Simulation summary

When the decomposition of the HBr adsorbate to Br and H adatoms on silicon-terminated Mo3Si(110) is calculated with harmonic transition-state theory on optB88-vdW//rev-vdW-DF2 (remark: the same calculation in rev-vdW-DF2 missed its lab check on barriers), the log10 of the forward rate constant in s⁻¹ (200 °C) is 12.5, the log10 of the forward rate constant in s⁻¹ (300 °C) is 12.4, the log10 of the forward rate constant in s⁻¹ (400 °C) is 12.4, the log10 of the backward rate constant in s⁻¹ (300 °C, per site at unit coverages) is 5.0 and the log10 of the reaction probability per collision from the gas (300 °C) is -0.1.
We ran harmonic transition-state theory on RPBE//rev-vdW-DF2 on *CH3CHCH2 → *CH3CHCH + *H on Al3Ti(110) (Al-terminated) (remark: the reactant is unbound in this method, so this means little) and found that its log10 of the forward rate constant in s⁻¹ (200 °C) is 6.1, its log10 of the forward rate constant in s⁻¹ (300 °C) is 7.4 and its log10 of the forward rate constant in s⁻¹ (400 °C) is 8.3.